Calculated properties

Hf-Mo compound Hf$_2$Mo [I4/mmm, no. 139], on the lattice of Ti2Mo | DFT-HSE06 | density of states N(E) averaged over approximately E$_F$ ± 0.2 eV 1.008 states/eV per atom | mean carrier speed at the Fermi energy 4.264 10⁵ m/s
ScPdCdZn [F-43m] | MACE-MPA-0 (machine-learned potential) | heat of formation -0.46 eV atom⁻¹
Rh4As4Te3S [Cm] | HISS (remark: doubtful) | theoretical bandgap 0.27 eV
gold niobium telluride Au$_3$NbTe$_4$ [P$\bar{4}$3m, no. 215], -2% biaxial strain in the (110) plane | DFT-PBEsol (remark: doubtful) | direction-averaged optical dielectric constant 11.87 | polarization-averaged long-wavelength refractive index 3.445
Au5Ag [P-6m2] | DFT-r2SCAN | unit-cell edge length a 2.888 Å | lattice parameter c 14.52 Å | mass per unit volume 17.29 g/cm³ | mean NN distance 2.888 Å
GeSn$_9$ [R3m, no. 160] | DFT-HSE06 | density of states N(E) averaged over approximately E$_F$ ± 0.2 eV 0.035 states/eV per atom
h-Al$_2$Ti | PET-OMat-S (machine-learned potential) | heat of formation -0.44 eV atom⁻¹
MgCuAl [Imma] | DFT-HSE06 | heat of formation -0.20 eV atom⁻¹